Computed values

Crystal, Space group, System, Functional, Surface energy [J/m²]
MgZr5Ru6, P-3m1, (10-12) surface, r²SCAN, 2.47